Calculated properties

La2 Mn1 Ni1 S6 (Fm3̄m, #225), under 7.5 GPa pressure / DFT-PBE / density of electronic states g(E) within roughly 0.2 eV on either side of the Fermi level 0.308 states/eV per atom / spin polarisation near the Fermi level -13.19 % / largest single-site spin moment (m_max) 3.033 μB